First-principles data

[HSE06] an O vacancy near the interface of SiO2 on the polar faces of Al0.25Ga0.75N, 5.6 Å into the amorphous SiO2 from interface 1, the metal face, (0001), of Al0.25Ga0.75N against SiO2, at a site bonded to 2 Si (remark: one site in one model; not converged with the cell's size; this method missed its lab check): +1/0 trap level above the valence band edge of amorphous SiO2 = 3.87 eV, (+1/0) charge transition level below the CBM of amorphous SiO2 = 3.60 eV
[HSE06] α-Al2O3 (space group R-3c), Ru interstitial, charge +1, spin 1/2, about Ci symmetry, nucleus: Al with 6 O at 1.81 to 2.13 Å and 1 Ru at 2.24 Å, 2.24 Å from the atom with the most spin, mean of 2 alike (remark: the isotropic part lacks core polarization): isotropic ²⁷Al HFCC = -14.2 MHz, axial part b of the aluminum-27 hyperfine interaction (A∥ = A_iso + 2b) = 0.99 MHz